Simulation summary

an isolated pair of neutral Mn and Cs atoms, lowest electronic state found, spin-unrestricted by scalar-relativistic CCSD(T) (remark: unlike r2SCAN's) -> net number of unpaired spins at a separation of 2.8 Å 6, net number of unpaired spins at a separation of 3 Å 6, net number of unpaired spins at a separation of 3.25 Å 6
free pair of neutral magnesium and lanthanum atoms, spin treatment: unrestricted, state: lowest found by scalar-relativistic r²SCAN -> net number of unpaired spins at a separation of 0.25 Å 3, net number of unpaired spins at a separation of 0.3 Å 3, net number of unpaired spins at a separation of 0.35 Å 3, net number of unpaired spins at a separation of 0.4 Å 3, net number of unpaired spins at a separation of 0.45 Å 1, net number of unpaired spins at a separation of 0.5 Å 1
free pair of neutral zinc and silver atoms, spin treatment: unrestricted, state: lowest found by scalar-relativistic LDA (remark: unlike r2SCAN's) -> net number of unpaired spins at a separation of 0.5 Å 1, net number of unpaired spins at a separation of 0.9 Å 1, net number of unpaired spins at a separation of 1 Å 1
free pair of neutral argon and copper atoms, spin treatment: unrestricted, state: lowest found by scalar-relativistic LDA (remark: unlike r2SCAN's) -> net number of unpaired spins at a separation of 0.4 Å 1
free pair of neutral iron and selenium atoms, spin treatment: unrestricted, state: lowest found by scalar-relativistic r²SCAN -> net number of unpaired spins at a separation of 0.25 Å 2, net number of unpaired spins at a separation of 0.3 Å 2, net number of unpaired spins at a separation of 0.35 Å 2, net number of unpaired spins at a separation of 0.4 Å 2, net number of unpaired spins at a separation of 0.45 Å 2, net number of unpaired spins at a separation of 0.5 Å 2
an isolated pair of neutral Ti and Zr atoms, lowest electronic state found, spin-unrestricted by scalar-relativistic MP2 (remark: unlike r2SCAN's) -> net number of unpaired spins at a separation of 0.45 Å 0.00, net number of unpaired spins at a separation of 1.2 Å 2, net number of unpaired spins at a separation of 1.3 Å 2, net number of unpaired spins at a separation of 1.4 Å 2
free pair of neutral hydrogen and cesium atoms, spin treatment: unrestricted, state: lowest found by scalar-relativistic ωB97M-V (remark: unlike r2SCAN's) -> net number of unpaired spins at a separation of 0.2 Å 0.00, net number of unpaired spins at a separation of 0.3 Å 0.00, net number of unpaired spins at a separation of 0.35 Å 0.00, net number of unpaired spins at a separation of 0.9 Å 0.00
free pair of neutral fluorine and tantalum atoms, spin treatment: unrestricted, state: lowest found by scalar-relativistic Hartree-Fock (remark: unlike r2SCAN's) -> net number of unpaired spins at a separation of 1.4 Å 2, net number of unpaired spins at a separation of 1.5 Å 2